DFT results

formula	case	method	remark	thickness from atomic positions (z_max − z_min) [Å]	2D sheet polarization normal to the plane (positive toward the top) [pC/m]	electric potential of the vacuum above relative to the vacuum below [V]
CuInP2S6-type monolayer of CuInP2Se6	relaxed from a polar start, dipole pointing up	r2SCAN+rVV10	not checked against measurements; another form is lower than the polar one	3.50	3.310	0.374